When an O atom (bonded to 1 In, 1 Ga and 1 Zn; 2.76 Å from the defect) at an O vacancy holding two H (charge 0; as two H on metals; the missing O was bonded to 2 In and 1 Ga; nearest metals In at 2.0 Å, Ga at 2.0 Å, In at 2.9 Å, Ga at 3.6 Å and Ga at 3.9 Å) in amorphous InGaZnO₄ is calculated with HSE06 on r²SCAN geometries (remark: such values missed their lab check; a learned potential made the glass; includes a lasting rearrangement of the glass), the ¹⁷O NMR quadrupolar coupling parameter C_Q is 5.21 MHz.